Calculated properties

CrMoO6V2 in R3, -1.6% (0001) biaxial strain | DFT-PBEsol | density of states within about 0.2 eV of the Fermi level: 0.574 states/eV per atom | spin polarisation near the Fermi level: -10.62 % | largest spin moment on one atom: 1.954 μB | energy relative to the unstrained cell: 4.397 meV/atom | mean in-plane stress, positive in tension: -4.573 GPa